* α-iron, (111) slab, 7.2 Å thick: PBE electronic DOS in a window of about ±0.2 eV centered on the Fermi energy 1.070 states/eV per atom, near-E<sub>F</sub> spin polarization -9.60 %, largest on-site spin moment 2.983 μ_B